gaseous WCl5(C2H4)⁻ (triplet, anion of: pentachloro(ethylene)tungsten) was studied in PBE0-D3(BJ)//ωB97X-D3(BJ) (remark: the singlet is spin-contaminated, so the true gap may differ much), where its ΔE_elec(singlet − triplet) equals 0.15 eV.

wz-ZnO:Na,Ga with 8.33% Na and 8.33% Ga as percentages of all cation sites (stress-free, one quasi-random Zn40Na4Ga4O48 cell) was studied in DFT (LDA) (remark: not checked against measurements), where its v_L along c at constant D equals 6.24 km/s.

the aqueous equilibrium [B(OH)4]⁻ + C3H4O4 ⇌ [B(C3H2O4)(OH)2]⁻ + 2 H2O (ligand, in any protonation state: malonate) was studied in r2SCAN-D4/SMD//B3LYP-D4 with 12 explicit outer waters (remark: not checked against measurements, and ωB97M-V/SMD's mean absolute error on binding constants is 1.8 log units), where its logarithmic equilibrium constant log K at 25 °C equals 6.1.

Within ωB97M-V//ωB97X-D3(BJ), the gas-phase dissociation LaO(OH)⁻ → LaO + OH⁻ (remark: not checked against measurements) is found to have a fragmentation energy at 0 K of 3.63 eV.

Within RPBE//r2SCAN+rVV10, the reaction La(NMe2)3* → La vacancy + La(NMe2)3(g) at a top La atom (originally bonded to 9 F) on (0001) surface of LaF3 (1.33 nm² cell) (remark: not checked against measurements; a state may be metastable) is found to have a desorption energy of the volatile etch product of 0.31 eV.

gaseous Cu(CO) (name: carbonylcopper) was studied in ωB97M-V//ωB97X-D3(BJ) (remark: not checked against measurements), where its vertical ionisation energy (VIE) equals 6.69 eV, its IE_ad equals 6.44 eV and its vertical EA equals 0.54 eV.

An O atom (bonded to 1 Ga and 3 Zn at 1.88 to 2.10 Å) in amorphous 1:3:2 indium-gallium-zinc oxide (defect-free, quenched sample 5) was studied in HSE06 on r2SCAN geometries (remark: such values missed their lab check; a learned potential made the glass), where its nuclear quadrupole coupling constant C_Q of ¹⁷O equals 2.86 MHz.

Within rev-vdW-DF2, Sb in place of one Rh atom 4.3 Å below the Al/Rh-terminated RhAl(110) surface (remark: this method missed its lab check on pure metals) is found to have an energy change on replacing one rhodium atom with antimony drawn from gaseous SbH3 less 3/2 H2, the removed atom going to solid rhodium of 3.54 eV.

the wet-etch step in which HF in water breaks the Ga-N bond of the GaN cluster model GaCl2(H2O)-NH2 (3 further explicit waters, etchant at 1 mol/L, a path on which the metal first binds the new group) was studied in r2SCAN-D4/SMD//B3LYP-D4 (remark: this method missed its lab check; includes the metal's uptake of water; the metal may hold too few waters), where its ΔG of the reactant complex vs. separated reactants (25 °C) equals 9.9 kJ/mol, its activation free energy ΔG‡ from the isolated reactants to TS1 at 25 °C (H transfer with formation of the Ga-F bond) equals 27.7 kJ/mol, its G(intermediate) − G(separated reactants) at 25 °C (bond intact, new non-aqua ligand on the metal) equals 1.7 kJ/mol, its Gibbs free energy ΔG at 25 °C of the second transition state, in which the Ga–N bond breaks and H is transferred, referenced to infinitely separated reactants equals 41.2 kJ/mol and its G(product complex) − G(separated reactants) at 25 °C equals -14.1 kJ/mol.

Within rev-vdW-DF2, Ni substituting for one Al atom at a depth of 2.5 Å in Al/Sc-terminated Al3Sc(111) (remark: this method missed its lab check on pure metals) is found to have an E_f(Ni_Al) referenced to solid Al and FM bulk Ni of 0.23 eV and an energy change on moving the impurity to this site from an equivalent site 4.9 Å below the surface of 0.20 eV.

The reaction O-[C4H12NSi]* + Hf(MeCp)2Me2 → O-Hf(MeCp)2Me* + [C4H12NSi]Me (Hf(MeCp)2Me2 = dimethylbis(methylcyclopentadienyl)hafnium) at a full inhibitor layer of bis(dimethylamino)dimethylsilane (bound by SiMe2(NMe2)2 + H* → SiC4H12N* + C2H7N; 1.7 per nm²), less one molecule per cell, on non-crystalline HfO2 with 6.7 surface OH groups per square nanometer (1.19 nm² cell) was studied in r2SCAN+rVV10 (remark: not checked against measurements; an unconfirmed saddle; one patch of a glass that a learned potential made; other bonds change too), where its transition-state energy referenced to the reactants at infinite separation equals 1.60 eV and its ΔE‡ (from the adsorbed state) equals 2.91 eV.

Within DFT (r2SCAN), an O atom (neighbours Ga at 1.89 Å (which has 3 O), Zn at 2.04 Å (4 O), In at 2.13 Å (4 O), In at 2.46 Å (6 O); 2.41 Å from the defect) at an O vacancy (charge +1; the missing O was bonded to 1 In, 1 Ga and 1 Zn; nearest metals Ga at 1.8 Å, Zn at 1.9 Å, In at 2.4 Å, Zn at 3.3 Å and Zn at 3.4 Å) in amorphous 2:1:2 indium-gallium-zinc oxide (remark: not checked against measurements; a learned potential made the glass; this form is never the stable one in HSE06) is found to have a Fermi contact coupling A_iso of ¹⁷O of -36.3 MHz, a smallest-magnitude principal value of the ¹⁷O hyperfine tensor of -24.5 MHz, an intermediate-magnitude principal value of the ¹⁷O hyperfine tensor of -24.6 MHz and a largest-magnitude ¹⁷O A-tensor principal component of -60.0 MHz.

the gas-phase dissociative electron attachment e⁻ + NbOF3 → NbOF2⁻ + F was studied in ωB97M-V//ωB97X-D3(BJ) (remark: not checked against measurements), where its thermodynamic threshold (T = 0 K) equals 4.58 eV.

Within DFT (r2SCAN), 6H-AlCaSi (r2SCAN structure) is found to have a specific Sharvin conductance, (0001) plane of 0.165 ×10¹⁵ S/m², a specific Sharvin conductance, (10-10) plane of 0.379 ×10¹⁵ S/m², a specific Sharvin conductance, (11-20) plane of 0.377 ×10¹⁵ S/m² and a specific Sharvin conductance, (10-11) plane of 0.377 ×10¹⁵ S/m².

interstitial La in a-SiCN:H with 39 at.% H (charge +1, mean over cells) was studied in r2SCAN+rVV10 on r2SCAN geometries (remark: not checked against measurements; the glass is a bond-switching model; a lower path may be missing), where its E_m for migration 10 Å away from the lowest-energy site equals 4.14 eV.

an undercoordinated Si atom with three Si neighbours near the interface of a HfO2/SiO2 stack on Si(001) (0.6 Å into the Si from interface 4, the lower (001) face of Si against SiO2, total charge 0, reaction: Si• + HF → Si-F + H) was studied in DFT (r2SCAN) (remark: one path at one site in one model; the released atom ends up bonded, not free; the reactants have a lower arrangement; not checked against measurements), where its formation energy of the initial state from the neutral dangling bond and gas-phase HF equals -0.22 eV.

Within PBE0-D3(BJ)/SMD//B3LYP-D4, Si–H bond scission by HF(aq) in the Si(SiH3)(OH)2–H cluster model of Si (3 further explicit waters, etchant at 1 mol/L, associative path) (remark: this method missed its lab check; the change with temperature is unreliable) is found to have a log10 of the per-bond transition state theory rate in s⁻¹ at 80 °C in 1 M etchant of 3.1.

Within rev-vdW-DF2 on r2SCAN+rVV10 geometries, the reaction Ca-O + H2O → Ca-OH + H-O of one molecule with one Ca-O bond in amorphous CaMgSi2O6 (at one 2.36 Å bond picked as typical, with the attacked Ca bonded to 6 O, and the leaving O to 1 Si, 1 Mg and 1 Ca at angles of 104° and 129° to the bond) (remark: barely checked against measurements; a learned potential made the glass; other bonds change too; probably about 0.2 eV too low, to judge by coupled cluster on molecules; the search is unsure in glasses with a metal; the attacked bond doesn't fully break) is found to have an E_TS (vs. free gas + empty glass) of 1.06 eV and a barrier to reaction from the molecule's energetically most favourable state beside the bond of 1.91 eV.

the H-transfer step from adsorbed Mo(C2H5)I3 to the Mo(110) surface, Mo(C2H5)I3* → Mo(C2H4)I3* + H* was studied in r2SCAN+rVV10//rev-vdW-DF2 (remark: the same calculation in rev-vdW-DF2 missed its lab check), where its activation energy (E_a) relative to the adsorbed reactant state equals 0.69 eV.

Within ωB97X-D3(BJ), the gas-phase ligand exchange SiH(CH3)3 + Zn(C2H5)2 → SiH(CH2CH3)(CH3)2 + Zn(C2H5)(CH3) is found to have an entropy of activation at 298 K and 1 bar (singlet pathway, from separated reactants) of -182.3 J/(mol K) and a ZPE(TS) − ΣZPE(isolated reactants) for the singlet path of 3.1 kJ/mol.

The Ge-Mg pair (Ge_Si–Mg_Si) in low quartz (silicon dioxide) (charge -2, atom: Mg with 4 O at 1.88 to 1.92 Å, part of the defect) was studied in PBEsol ΔSCF on r2SCAN geometries (remark: such values missed their lab check, which had only other elements; the frozen core may make Mg's shifts 10 to 20% too large), where its Mg 2p BE shift referenced to the magnesium-on-silicon defect with charge -2 equals 0.10 eV.

Within HSE06 + transition-state theory with a kT/h prefactor, a near-interface Ge dangling bond with three Ge back-bonds at Al2O3/Ge(001) (0.7 Å into the Ge from interface 1, the upper (001) face of Ge against Al2O3, total charge +1, reaction: Ge-H + H on an anion → bare Ge + H2) (remark: one path at one site in one model; the atom ends bonded to another, not bare; an end point may not be fully relaxed; not checked against measurements) is found to have a log10 k_r (s⁻¹, ZPE-corrected, T = 125 °C) of -4.8 and a log10 k_r (s⁻¹, ZPE-corrected, T = 400 °C) of 2.7.

An O atom (neighbours Ga at 1.88 Å (which has 5 O), Ga at 1.91 Å (5 O), Ga at 1.99 Å (5 O)) in amorphous Ga2O3 (defect-free, quenched sample 1, 1 eV broadening, energy scale calibrated to ZnO's measured peak) was studied in r2SCAN with a full core hole (remark: not checked against measurements; a learned potential made the glass), where its absolute height of the 1st of 3 peaks in the oxygen K-edge absorption spectrum equals 1.05 Mb, its O K-edge absorption cross section at the 2nd of 3 peaks equals 0.77 Mb and its oxygen K-edge X-ray absorption cross section at peak 3 of 3 equals 1.04 Mb.

The Al-vacancy pair (Al_Zn–Vac_Zn) in zinc(II) oxide (in its lowest form at each charge) was studied in hybrid DFT (HSE06) (remark: not checked against measurements), where its (-/0) CTL above the VBM equals 0.83 eV, its pressure coefficient of the (0/-1) charge transition level with respect to the valence band edge equals -12 meV/GPa and its linear pressure coefficient of E_CBM − ε(0/-1) equals 28 meV/GPa.

Within HSE06-D3(BJ)//r2SCAN+rVV10, the etch step (*N)2(*NH)SiF + HF(g) → (*N)2SiF2···*NH2 (HF adding across the Si-N back bond (to *NH); biaxially strained by -2%) on β-Si3N4(0001) with 6.0 NH2 and 6.0 NH per nm² (1.44 nm² cell) is found to have a calculated pre-reaction bandgap of the thin slab with surface states of 4.23 eV, an E_HOMO (slab, before reaction, vs. vacuum) of -4.98 eV, a slab LUMO energy vs. vacuum before the reaction step of -0.75 eV, a calculated E_g of the thin slab at the TS, surface states included of 4.53 eV and a calculated energy gap E_g of the thin slab with its surface states after reaction, before product desorption of 4.35 eV.

O-deficient, Ga-doped monoclinic Hf0.5Zr0.5O2 (P21/c), 12.5% of cation sites holding Ga and 3.12% of O sites empty for charge neutrality (clamped to the polar phase's (111) plane at +2% biaxial strain, in its own lowest orientation, one quasi-random Hf14Zr14Ga4O62 cell) was studied in DFT (r2SCAN) (remark: not checked against measurements), where its min(a_pc, b_pc, c_pc) equals 4.931 Å, its intermediate axis length of the pseudocubic unit cell equals 5.153 Å and its longest pseudocubic lattice parameter equals 5.322 Å.

Within r2SCAN+rVV10, the reaction O-H* + HfCl4 → O-HfCl3* + HCl at a full inhibitor layer of aniline (bound by aniline + OH* → C6H6N* + H2O; 4.5 per nm²), less one molecule per cell, on non-crystalline Al2O3 with 7.2 surface OH groups per square nanometer (1.11 nm² cell) (remark: not checked against measurements; one patch of a glass that a learned potential made; the slab has a lower form) is found to have an overall reaction energy, separated reactants to separated products of -0.68 eV.

Within r2SCAN+rVV10, a free-standing wurtzite (P6_3mc) AlN(0001) slab with 3 cation layers (bare, faces named by its polarization as cut) (remark: not checked against measurements; the film left that phase as it relaxed, and what it became depends on the search) is found to have an effective coordination number (ECN) in cation layer 1, counting from the positively polarised face of 3.4, an effective coordination number (ECN) in cation layer 2, counting from the positively polarised face of 3.4 and an effective coordination number (ECN) in cation layer 3, counting from the positively polarised face of 3.4.

A Cl atom (in CH3Cl2Si; bonded to Si, and to Cu of the surface) of reacted SiMeCl3 (split into CH3Cl2Si (on Cu) and Cl (on Cu)) on adsorbate-free Cu(111) (coverage 1.14 per nm²) was studied in PBEsol ΔSCF on r2SCAN+rVV10 geometries (remark: its lab check passed, but had no case like this; other products may be lower), where its binding energy E_b of the chlorine 2p3/2 level with respect to the Fermi energy after calibration to one experimental line equals 198.97 eV.

Within DFT-PBEsol, Cu_2 cluster on Ge(100)-(2×1) with H on both dimer atoms, one apiece (unreacted with the surface) (remark: the same calculation in r2SCAN+rVV10 missed its lab check; rests on an intact structure that is metastable against reacting with the surface) is found to have an energy of the heaped or upright form less the flat-lying form of 0.75 eV.

the reaction HCl* → Cl* + H* on Al-terminated θ-CuAl2(001) precovered with 9.6 Cl per nm² (1.46 nm² cell) was studied in r2SCAN+rVV10//rev-vdW-DF2 (remark: not checked against measurements; the surface itself rearranges; an adsorbed state may be short-lived; the layer has a lower arrangement that the search missed; may include a further rebuilding of the surface), where its surface reaction energy ΔE, each adsorbate in its own cell equals -1.01 eV.

Within PBEsol on r2SCAN+rVV10 geometries, a freestanding ZrO2 membrane with (100) faces and 6 cation layers, derived from the polar oIII polymorph (Pca2_1) (polar axis c, with 2 HCl taken up on each face per 26 Å² cell) (remark: not checked against measurements) is found to have a surface energy (mean of both faces, relative to the crystal and free HCl at 0 K) of -0.12 J m⁻², an excess energy over the bulk monoclinic (P21/c) polymorph and free HCl molecules at 0 K of 19.5 meV per cation, a polymorph energy of the bulk from which the slab was cut, measured from the monoclinic (P21/c) bulk of 52.3 meV per cation and a ΔE per adsorbed HCl with respect to the clean film (negative when adsorption is favored) of -1.268 eV.